Computed values

Compound & Space group & System & Functional & Remark & Result \\
\hline
CeS (cerium monosulfide) & - & slab model of the (110) surface, about 10 Å thick, with manganese in place of the outermost cerium & DFT-PBE & doubtful & electronic DOS in a window of about ±0.2 eV centered on the Fermi energy 1.763 states/eV per atom; spin polarisation near the Fermi level -73.61 %; largest local spin magnetic moment μ_spin 3.424 μB \\
Y₄Pt₄Sn₃Ge & P4̄3m, no. 215 & - & DFT (r2SCAN) & - & theoretical density 9.158 g/cc; average nearest-neighbor distance 2.834 Å; a-axis lattice constant 6.571 Å; mean Sn–neighbor distance (4 nearest neighbors) 2.857 Å; mean Ge–neighbor distance (4 nearest neighbors) 2.810 Å \\